First-principles data

formula & space group & case & functional & remark & result \\
\hline
monoclinic HfO2 & P21/c & Ca on Hf's site next to interstitial Li, charge -1 & r2SCAN meta-GGA & such values missed their lab check, which had only other elements & Hf 4f XPS binding energy shift from the pristine host (initial-state approximation, one atom 3.0 Å away from the defect center) -0.25 eV; Hf 4f binding energy shift from the defect-free crystal in the initial-state approximation, for one atom 3.4 Å from the defect centre (lower value of 2 site types at this distance) -0.27 eV; Hf 4f BE shift vs. defect-free bulk in the initial-state approximation (single atom 3.4 Å from the defect centre, higher-valued of 2 environments at this distance) -0.17 eV; Hf 4f XPS binding energy shift from the pristine host (initial-state approximation, one atom 3.8 Å away from the defect center) -0.05 eV; Hf 4f XPS binding energy shift from the pristine host (initial-state approximation, one atom 4.2 Å away from the defect center) -0.38 eV \\
alpha-quartz SiO2 & P3221 & C on O's site next to Zr on Si's site, charge +1, spin 1/2, about C1 symmetry, nucleus: O with 2 Si at 1.60 to 1.61 Å, 3.12 Å from the atom with the most spin & DD-PBE0 on HSE06 geometries & a lower, rearranged state exists & isotropic hyperfine interaction with the oxygen-17 nucleus -4.56 MHz; anisotropic part b of the ¹⁷O hyperfine interaction (A∥ = a$_{iso}$ + 2b) -1.04 MHz; eQV_zz/h at the ¹⁷O nucleus -5.42 MHz; atomic spin population (Voronoi partitioning) 0.009 electrons \\
ordered AlSb$_{0.75}$As$_{0.25}$ & #215 & Re$_\text{Al}$ defect, chemically ordered alloy, elemental reservoirs (Δμ$_{i}$ = 0 for all species) & rev-vdW-DF2 with HSE06 band edges & not checked against measurements & energy of defect formation with the Fermi level at the gap centre 3.92 eV; thermodynamically stable charge state at E$_{F}$ = E$_{VBM}$ + E$_{g}$/2 0.00 e \\
clean (0001) surface of β-Si$_{3}$N$_{4}$ & - & C atom (bonded to 3 H and C) of intact adsorbed Pt(MeCp)Me3, θ = 0.67 nm⁻² & PBEsol ΔSCF on r²SCAN+rVV10 geometries & not checked against measurements; the surface is metastable, as it has a lower form; partly dissociated, with a bond stretched by over 18%; at best metastable, as a reacted form is lower & core-level C 1s binding-energy shift (relative to C bonded to 3 H and C in gaseous Pt(MeCp)Me3) 0.32 eV \\
ZrSiO4 & I41/amd & Mo on Si's site & DD-RSH-CAM & - & zero-phonon line (ZPL) for hole capture at q = 0 4.34 eV; d$_{FC}$ (hole capture, initial charge state 0) 1.14 eV; ⟨ħω⟩ (h⁺ capture, initial q = 0) 97 meV; S (Huang–Rhys, lower bound) for h⁺ capture at q = 0 11.8; classical hole capture barrier from the configuration coordinate diagram (initial charge 0) 2.24 eV; peak emission energy E$_{em}$ for hole capture at charge 0 (if radiative) 3.20 eV \\
amorphous In-Ga-Zn oxide (In:Ga:Zn = 1:3:2) & - & Ga atom (bonded to 4 O; 2.81 Å from the defect) at an O vacancy holding one H (charge +1; as H on metal; the missing O was bonded to 2 In and 1 Ga; nearest metals In at 1.9 Å, In at 2.1 Å, Ga at 2.8 Å, Zn at 3.3 Å and Ga at 3.4 Å) & HSE06 on r²SCAN geometries & such values missed their lab check; a learned potential made the glass & gallium-71 quadrupolar coupling C_Q 28.7 MHz \\
an O dangling bond (backed by one Si) near the interface of SiO2 on the polar faces of 4H-SiC & - & 3.3 Å into the amorphous SiO2 from interface 1, the Si face, (0001), of 4H-SiC against SiO2, total charge +1, reaction: among the atoms of O-H + H on an anion, a step that breaks Si-C, O-H and O-H and forms C-H and O-H & r2SCAN meta-GGA & one path at one site in one model; an end point may not be fully relaxed; the path dips below its end; the same calculation in HSE06 missed its lab check & reaction energy to the final state, referenced to neutral DB + free H$_{2}$ molecule + h⁺ at E$_{V}$ of 4H-SiC -4.97 eV \\
CHCCHCH$_{2}$CHC(ads) → CCHCH$_{2}$CHC(ads) + CH(ads) on Pt(111) & - & - & rev-vdW-DF2 & this method missed its lab check; the saddle has no imaginary mode on a rigid slab & reaction barrier measured from the adsorbed reactant 0.93 eV \\
bond scission in Ta(CH$_{3}$O)$_{2}$(NH$_{2}$)* to give Ta(CH$_{3}$O)$_{2}$* and NH$_{2}$* on the N-terminated ε-TaN(10$\bar{1}$1) slab & - & - & RPBE//rev-vdW-DF2 & this method puts whole depositions too far uphill & reaction energy E$_{rxn}$, non-interacting separate adsorbates -0.56 eV \\
a layer of atomic O on the Co/Si-terminated CoSi(100) surface & - & 5.1 O atoms/nm² & BEEF-vdW on rescaled rev-vdW-DF2 geometries & the same calculation in rev-vdW-DF2 missed its lab check on pure metals; the clean slab may be magnetic & layer adsorption energy per O atom, referenced to H$_{2}$O(g) minus H$_{2}$(g), exothermic negative -0.20 eV \\
amorphous In-Ga-Zn oxide (In:Ga:Zn = 1:1:4) & - & O atom (bonded to 4 Zn; 3.29 Å from the defect) at an O vacancy holding one H (charge +1; as H on metal; the missing O was bonded to 1 In and 2 Zn; nearest metals Zn at 1.7 Å, Zn at 1.7 Å, Zn at 2.8 Å, In at 3.0 Å and In at 3.3 Å) & HSE06 on r²SCAN geometries & such values missed their lab check; a learned potential made the glass; includes a lasting rearrangement of the glass & ¹⁷O quadrupole coupling constant (C_Q) 2.65 MHz \\
zinc-blende ZnTe & - & Va$_\text{Te}$-N$_\text{Te}$, charge +1, Cs symmetry, local vibrational mode: the 5th highest of 6 found about its light atoms, mostly of atoms other than the defect's N, in a phonon gap & r2SCAN meta-GGA & its lab check passed, but had no case like this; the structure may be metastable in r2SCAN; further local modes may be missing & harmonic frequency 153 cm⁻¹; harmonic frequency ω with nitrogen-15 substituted for the defect's nitrogen-14 atom 153 cm⁻¹ \\
gaseous GeHEt2 & - & name: diethylhydridogermanium & binary-encounter-Bethe (BEB) theory on G0W0 levels//ωB97X-D3(BJ) & not checked against measurements & electron energy at the peak of the ionisation cross section 66 eV \\
a-Al$_{2}$O$_{3}$ with OH (reconstructed) & - & recoil ejection of OH from the surface, recoil: 7.591 eV to whole OH, direction: outward normal, surface attachment: 1 O-Al bond, depth of group's O below highest atom: 0.41 Å, cell: 1.11 nm², temperature: 0 K, one trajectory & r²SCAN molecular dynamics & a learned potential made the glass & net rise of the OH over the first 5.96 fs 0.54 Å; net rise of the OH over the first 12.73 fs 1.06 Å; net rise of the OH over the first 20.79 fs 1.57 Å; net rise of the OH over the first 29.79 fs 2.02 Å; net rise of the OH over the first 43.29 fs 2.55 Å; net rise of the OH over the first 58.29 fs 3.02 Å \\
vanadium disilicide & #180 & one P atom captured by the V monovacancy, P surrounded by 8 Si and 4 V, one Si transferred from the Si to the V sublattice, including the cost of creating the vacancy, P from PH$_{3}$ decomposition with H$_{2}$ evolution, removed V relative to the pure element & RPBE on rescaled r²SCAN geometries & not checked against measurements & solution energy E$_{sol}$ excluding zero-point energy 4.13 eV; dissolution energy with r2SCAN zero-point correction 3.96 eV \\
molybdenum monocarbide & #187 & vacancy-mediated yttrium diffusion, Mo sublattice, paired with V_Mo, rich limits at the elemental references or the onset of spontaneous vacancy formation, other compounds not considered & PBEsol on r²SCAN geometries & the same calculation in r2SCAN missed its lab check; diffusion in real samples may be far faster & E$_{a}$ for diffusion, equilibrium c$_{v}$, Mo-rich 8.71 eV; E$_{a}$ for diffusion, equilibrium c$_{v}$, C-rich 8.26 eV \\
3C-gallium phosphide & - & Hf$_\text{Ga}$ defect, charge -1, spin 1, about C3v symmetry, nucleus: Ga with 4 P at 2.34 to 2.37 Å, 3.91 Å from the atom with the most spin, mean of 3 alike & HSE06 hybrid DFT & the isotropic part lacks core polarization & principal value of A(⁶⁹Ga) closest to zero 129 MHz; intermediate-magnitude principal value of the ⁶⁹Ga hyperfine tensor 129 MHz; ⁶⁹Ga A-tensor eigenvalue of largest magnitude 134 MHz \\
RuF4* → RuF3* + F* on C-precovered, Al-terminated RuAl(100) (7.4 C/nm²) & - & slab cell with a surface area of 1.07 nm² & RPBE//rev-vdW-DF2 & the surface itself rearranges; the layer rearranges into a lower form than its reference; the layer has a lower arrangement that the search missed; counts from the reactant's rearranged layer; the search may have missed a lower arrangement of the layer; further bonds break past the saddle & reaction barrier measured from the adsorbed reactant 0.28 eV \\
ditantalum nitride & #164 & freestanding [2$\bar{1}$$\bar{1}$0]-oriented nanowire, 1.15 nm in diameter,, modeled as a periodic Ta$_{16}$N$_{8}$ cell of 24 atoms & PBEsol on rescaled r²SCAN geometries & - & maximum magnetic moment per atomic site 0.21 μB; lowest site magnetic moment (largest moment taken as positive) -0.17 μB; net magnetic moment per 24-atom cell (sum of atomic moments) 0.14 μB \\
amorphous In-Ga oxide (In:Ga = 2:1) & - & O atom (bonded to 2 In and 1 Ga; to 3 In and 1 Ga without the defect; 1.70 Å from the defect) at interstitial H (charge -1; as a hydroxyl; nearest metals In at 2.6 Å, In at 2.6 Å, In at 2.6 Å, Ga at 2.8 Å and In at 2.9 Å) & r2SCAN meta-GGA & such values missed their lab check; a learned potential made the glass; it may ionize in a larger cell; metals trap two of the electrons, and in HSE06 such forms are almost never as stable as charge +1 & ¹⁷O quadrupole coupling constant (C_Q) 3.71 MHz; η (EFG) 0.45 \\
the reaction NiCp(NO)* → Ni(cyclo[CCHCHCHCH])(NO)* + H* on Ni/Si-terminated NiSi(111) precovered with 5.2 Cl per nm² & - & 1.16 nm² cell & r²SCAN+rVV10//rev-vdW-DF2 & the same calculation in rev-vdW-DF2 missed its lab check on clean surfaces' barriers; the barrier may be too high, as the path starts above the reactants' lowest state; the layer rearranges into a higher form than its reference, and a lower one may exist; the search may have missed a lower arrangement of the layer & apparent activation energy relative to the gas-phase reactant 0.36 eV; ΔE$_{TS}$ relative to the clean surface (gas-phase reference for both) 1.94 eV \\
H/Si(100)-(2×1) at 1 ML coverage (one H on each dimerized Si) & - & band of the Si-H stretch of SiH bonded to three Si (5 modes per cell) at the reacting site before the step Si-H* + MoOCl4 → Si-MoOCl3* + HCl, lateral cell size 1.2 nm² & r²SCAN+rVV10 & - & min. harmonic freq. in the band 2153 cm⁻¹; ω$_{harm}$ (highest mode of the band) 2162 cm⁻¹; harmonic IR band position for out-of-plane polarization 2161 cm⁻¹; ω$_{harm}$ (E ∥ surface) 2154 cm⁻¹ \\
amorphous InGaZnO$_{4}$ slab bearing 6.9 OH per square nanometer of surface & - & band of the bend of OH bonded to two Zn (mixed with the bend of OH bonded to Ga and In; the lower in wavenumber of 2 such; one mode per cell) at the reacting site before the step O-H* + O-SiH2(NEt2)* → (O)2SiH2* + HNEt2 (earlier: SiH2(NEt2)2 binds at O-H and loses NEt2 as HNEt2), lateral cell size 1.2 nm² & r²SCAN+rVV10 & one small patch, and a learned potential made the glass & assigned motion's contribution to the vibrational band 59 % \\
perovskite BaZrO3 with 1 Ce for Zr in 8 formula units & - & stress-free, space group R-3, pseudocubic axes a ≤ b ≤ c, single domain at 0 K and fixed strain & r²SCAN+rVV10 with PBEsol's Born charges and ε∞ & not checked against measurements & large-signal ε$_{r}$ (E ∥ c, ±1 MV/cm) 47.6; ΔP$_{c}$ at 1 MV/cm 4.12 μC/cm²; energy-storage density W at E = 1 MV/cm (E ∥ c) 2.05 J/cm³ \\
bixbyite In$_{2}$O$_{3}$ exposing an adsorbate-free (111) plane & - & surface In atom (bonded to 5 O, and to F of the adsorbate; 0.8 Å below the adsorbate-free surface's top heavy atom; one of 2 alike) beside reacted XeF2 (split into FXe (on O) and F (on In)), θ = 0.56 nm⁻² & r²SCAN ΔSCF on r²SCAN+rVV10 geometries & its lab check passed, but had no case like this; its calibration, in a metal, may not carry over; other products may be lower & binding energy E$_{b}$ of the indium 3d5/2 level with respect to the vacuum level of the surface without adsorbates (calibrated to one measured line) 449.53 eV \\
Na-Ga codoped zincblende ZnO with 8.33% and 8.33% of the cations replaced, respectively & - & cell and ions relaxed to zero stress, single Zn$_{40}$Na$_{4}$Ga$_{4}$O$_{48}$ SQS cell & r²SCAN+rVV10 & - & cell volume divided by the number of cation sites 23.78 Å^3 \\
BH$_{3}$ adsorbed on the (211) surface of rhodium precovered with 1.7 hfac per nm² & - & 1.78 nm² cell, hfac: hexafluoroacetylacetonate & optB88-vdW//rev-vdW-DF2 & the same calculation in rev-vdW-DF2 missed its lab check on clean surfaces; the layer has a lower arrangement that the search missed; the search may have missed a lower arrangement of the layer; the clean surface's cell may differ in width & adsorption energy relative to that on the clean surface (positive = destabilized) 0.03 eV \\
amorphous In-Ga-Zn-O (In:Ga:Zn = 1:1:2) & - & O vacancy holding one H (charge 0; as H on metal; the missing O was bonded to 2 Ga and 1 Zn; nearest metals Ga at 1.5 Å, Zn at 2.0 Å, In at 3.0 Å, Zn at 3.2 Å and Zn at 3.3 Å) & LAK on r²SCAN geometries & not checked against measurements; a learned potential made the glass; this form is never the stable one in HSE06 & standard deviation of the full EPR spectrum due to In, Ga and H hyperfine splittings 140.3 mT; standard deviation of the complete electron paramagnetic resonance line shape from hyperfine coupling to all indium, gallium and hydrogen nuclei but the single largest contributor 10.2 mT; spin PR (fraction of the ~160-atom supercell) 0.028 \\
CuCl(110) & - & reaction Cu* + Cl* + Hacnac(g) → Cu(acnac)* + HCl(g) (acnac = 4-iminopent-2-en-2-olate) at a top Cu atom (originally bonded to 3 Cl), lateral cell area of 1.60 nm² & rev-vdW-DF2//r²SCAN+rVV10 & not checked against measurements; the whole slab distorted, so it may not be the real surface & reaction energy of the ligand uptake step 0.43 eV \\
pre-reaction complex of the gas-phase protolysis YCl3 + (CH3)2NNH2 → Y(CH3N(CH3)NH)Cl2 + HCl & - & multiplicity = 1 & ωB97X-D3(BJ) & - & separation of the hydrogen and chlorine atoms between which the reaction forms a bond 2.76 Å; H-Cl Mayer bond order (bond formed by the reaction) 0.03 \\
a-In-Zn-O (cation ratio In:Zn = 1:2) & - & O atom (bonded to 2 In and 2 Zn; to 3 In and 1 Zn without the defect; 2.52 Å from the defect) at interstitial H (charge +1; as a hydroxyl; nearest metals Zn at 2.3 Å, Zn at 2.4 Å, In at 2.5 Å, Zn at 2.5 Å and Zn at 2.6 Å) & HSE06 on r²SCAN geometries & such values missed their lab check; a learned potential made the glass & ¹⁷O quadrupole coupling constant (C_Q) -1.01 MHz \\
isolated C adatom on Zr(0001) & - & - & DFT (PBEsol) & not checked against measurements; the adatom is metastable, as it's lower once it enters or rearranges the surface & adsorption energy relative to the free atom (negative = bound) -8.794 eV \\